* FePd3Zn2 intermetallic (P4/mmm): r2SCAN computed band gap 0.00 eV
* titanium selenide (Ti2Se3) (R-3c): r2SCAN computed band gap 0.00 eV
* C16H26FeSe2Si2 (P-1): HSE06 computed band gap 4.91 eV
* Co2NiPt8 intermetallic (C2/m): HSE06 computed band gap 0.00 eV
* cesium copper zinc fluoride (CsCuZnF6) (P312): HSE06 computed band gap 3.78 eV
* strontium nickel carbide (SrNiC) (P4/nmm): HSE06 computed band gap 0.00 eV
* TlBa7(BO3)6 (R-3): HSE06 computed band gap 0.00 eV
* KHg2SeBr8 (P-1): HSE06 computed band gap 1.25 eV
* sodium magnesium neptunium oxide (Na3Mg2NpO6) (C2/m): HSE06 computed band gap 3.10 eV
* SrCd3(CO3)4 (R32): HSE06 computed band gap 5.06 eV
* Ba6P2I3Cl (C2/m): r²SCAN+rVV10 computed band gap 0.00 eV
* copper magnesium fluoride (CuMgF6) (R-3): HSE06 computed band gap 1.89 eV
* KScP2Se7 (C2): HSE06 computed band gap 2.24 eV
* potassium calcium protactinium selenide (K3Ca2PaSe6) (C2/m): HSE06 computed band gap 3.08 eV
* rubidium thallium oxide (Rb5Tl3O) (Cmcm): r2SCAN computed band gap 0.25 eV
* vanadium oxide (VO2) (Pbca): HSE06 computed band gap 1.86 eV [measured: VO2 (monoclinic, P21/c): band gap 0.7 eV (low-temperature semiconducting phase)]